Pt2SSe in P-4m2, no. 115 / r2SCAN / density ρ 10.35 g/cm3 / energy relative to the most stable decomposition products 23 meV atom⁻¹ / atomization energy per atom 4.66 eV/atom
AsBa2Cl in I4_1/amd, no. 141 / r2SCAN+rVV10 / net magnetic moment μ 0.00 μB/atom
LaAlH6 in R-3, temperature: 300, bands: hse06, carriers: holes, doping: 19 / strained cells' levels (r2SCAN, without spin-orbit coupling) / hole deformation potential 1.2 eV
GeN4SiTh in I-4, no. 82 / HSE06 / calculated minimum direct band gap 4.53 eV
Cl3Y in P6_3/m, no. 176 / r2SCAN+rVV10 / net magnetic moment μ 0.00 μB/atom
SiTeTi in P4/nmm, no. 129 / r2SCAN / electrical resistivity due to phonon scattering at room temperature in the direction of highest conductivity, calculated with r²SCAN 12.03 uOhm cm / resistivity ratio of the least conductive to the most conductive direction at the r2SCAN level 15.69 / electrical resistivity due to phonon scattering at 77 K, calculated with Ziman's formula and the r2SCAN functional 1.76 uOhm cm / temperature coefficient of the phonon-limited resistivity at room temperature in r2SCAN 0.406 % per K / Drude momentum relaxation time at room temperature calculated with r²SCAN 25.9 fs / ħω_p (r²SCAN) 3.29 eV
BrSSb in C2/m, no. 12 / HSE06+D3 / formation enthalpy -0.47 eV/atom
MoNbPb2Se4 in Pmm2, no. 25 / rev-vdW-DF2 / average volume per atom 24.0 Å3/atom
CaNaO6Ta2 in Amm2, no. 38 / r2SCAN+rVV10 / smallest principal value of ħω_p 0.71 eV / solar absorptance of a flat surface 73 % / −Re(ε)/Im(ε) at a wavelength of 633 nm 0.00 / reflectance at 633 nm 26 %
Cs3SbTe4 in I-43m / r2SCAN+rVV10 / formation enthalpy -0.84 eV/atom
Tb2Mg3Si3O12 in Iba2 / r2SCAN (remark: 4f moments left out) / net magnetic moment μ 0.00 μB/atom
Ga2GeO6Zn in R3, no. 146 / HSE06 / formation enthalpy -1.77 eV/atom